Calculated properties

Crystal; System; Theory; Remark; Result
α-cristobalite SiO2(101) at a surface fluorine density of 4.9 nm⁻²; ligand transfer F* + Htfac → tfac* + HF (tfac = trifluoroacetylacetonate), which hands tfac to a top Si atom (originally bonded to 3 O and 1 F), 1.63 nm² surface cell; r2SCAN+rVV10; not checked against measurements; "energy of adsorption before the reaction step (negative if bound) -0.59 eV; energy of reaction from the isolated reactants to the adsorbed products, without desorption 0.64 eV; reaction energy ΔE = E(separated products) − E(separated reactants), lowest-energy surface structure found 0.64 eV"
mono-Cl-terminated Si(100)-(2×1) (one Cl bonded to each dimer atom); "etch step (*Ge)(*Si)(*SiCl)SiCl + Cl(g) → (*Ge)(*SiCl)SiCl2 + *Si• (Cl• breaking the Si-Si back bond; Ge in place of one of the site's Si neighbours), 1.18 nm² surface cell"; rev-vdW-DF2//r2SCAN+rVV10; "not checked against measurements; without the halogen atom's spin-orbit coupling"; "energy of adsorption before the reaction step (negative if bound) -0.41 eV; ΔE from the separated reactants to the product -1.47 eV"